{"formula": "K2ThCl6", "sg": "P21/c", "xc": "HSE", "calculated smallest direct gap [eV]": 6.60, "calculated band gap with SOC [eV]": 6.55, "calculated spin-orbit-corrected direct band-gap energy [eV]": 6.57}
{"formula": "Er2Cu2In", "sg": "P4/mbm", "xc": "r²SCAN", "electron occupation of the 5p subshell per indium atom": 2.5, "EF-referenced center of mass of the occupied In 5p partial DOS [eV]": -2.25}
{"formula": "Fe6NiGe6", "sg": "Immm", "xc": "r²SCAN", "nickel electric field gradient (Vzz) [×10²¹ V/m²]": 0.94, "η of the EFG at Ni": 0.34, "size of the Ni NMR quadrupolar coupling CQ [MHz]": 3.67, "highest pure quadrupole resonance frequency of nickel [MHz]": 1.87}
{"formula": "C14H14Cl2CoN4", "sg": "P21", "xc": "HSE", "calculated smallest direct gap [eV]": 4.42}
{"formula": "La2CuScS5", "sg": "Pnma", "xc": "r²SCAN", "E_f [eV per atom]": -2.09}
{"formula": "FrCoF4", "sg": "P-1", "xc": "r²SCAN+U", "net magnetization [μB/atom]": 0.00}
{"formula": "C20H18N4NiO6", "sg": "P-1", "xc": "r²SCAN+rVV10", "net magnetization [μB/atom]": 0.04}
{"formula": "NiIr2Zn3", "sg": "Cmmm", "xc": "r²SCAN", "G-modulus [GPa]": 85.0, "elastic modulus [GPa]": 224, "Poisson's coefficient ν": 0.32, "D_calc [g cm⁻³]": 13.6, "bulk modulus under hydrostatic loading [GPa]": 207, "Ranganathan–Ostoja-Starzewski anisotropy index": 1.3}
{"formula": "Pd3AuSn", "sg": "C2/c", "xc": "r²SCAN", "unscreened intraband plasma energy [eV]": 6.03, "minimum Drude plasma frequency over polarization directions [eV]": 5.31, "plasmonic FOM (−Re ε/Im ε) at 633 nm": 0.44, "percentage of solar radiation absorbed by an opaque slab [%]": 35, "VLT (10 nm film) [%]": 33, "spectral width of the hyperbolic regime [eV]": 0.00}
{"formula": "Ca4AsS2Br", "sg": "I4/mmm", "xc": "r²SCAN+rVV10", "energy above the hull (EAH) [meV atom⁻¹]": 42, "cohesive energy of the solid [eV per atom]": 4.55, "D_calc [g cm⁻³]": 3.18}
{"formula": "Ca3AgGa2", "sg": "P4/mmm", "xc": "r²SCAN", "reflectance at a wavelength of 450 nm [%]": 51, "reflectance at a wavelength of 550 nm [%]": 66, "reflectance at a wavelength of 633 nm [%]": 71, "reflectance at a wavelength of 650 nm [%]": 72}
{"formula": "LaAu4In5", "sg": "C2/m", "xc": "r²SCAN", "spectral width of the hyperbolic regime [eV]": 0.00, "interband ε2 averaged over 800–2500 nm": 47}
{"formula": "ScNbRh6", "sg": "P-6m2", "xc": "r²SCAN", "scandium electric field gradient (Vzz) [×10²¹ V/m²]": -0.29, "η of the EFG at Sc": 0.00, "size of the Sc NMR quadrupolar coupling CQ [MHz]": 1.57, "highest pure quadrupole resonance frequency of scandium [MHz]": 0.336, "niobium electric field gradient (Vzz) [×10²¹ V/m²]": -0.69, "η of the EFG at Nb": 0.00}
{"formula": "GePTe", "sg": "Pnna", "xc": "r²SCAN+rVV10", "electron effective mass along [001] [m_e]": 0.48, "me*[100] [m_e]": 0.54, "conduction-band effective mass along b [m_e]": 2.0}
{"formula": "LaIrSn3", "sg": "I4mm", "xc": "r²SCAN", "ε2 at 0.5 eV excluding the intraband (Drude) term": 27, "ε2 at 0.75 eV excluding the intraband (Drude) term": 36, "ε2 at 1 eV excluding the intraband (Drude) term": 22, "ε2 at 1.25 eV excluding the intraband (Drude) term": 30, "ε2 at 1.5 eV excluding the intraband (Drude) term": 37, "ε2 at 2 eV excluding the intraband (Drude) term": 21}
{"formula": "Nb2Au", "sg": "P4/nmm", "xc": "r²SCAN", "Drude plasma energy ħΩ_p [eV]": 4.53, "RMS Fermi velocity [×10⁵ m/s]": 4.32, "ρλ [×10⁻¹⁶ Ω m²]": 11.4, "smallest principal plasma frequency [eV]": 4.51, "max. plasma freq. [eV]": 4.57, "best-axis ρλ [×10⁻¹⁶ Ω m²]": 10.8}